Computed values

According to optB86b-vdW, I4BrCl [C2] (remark: doubtful: it includes the strain energy of another functional's geometry) has an enthalpy of mixing ΔH<sub>mix</sub> from the C2 end members I<sub>2</sub>Br and I<sub>2</sub>Cl of 1.586 meV atom⁻¹.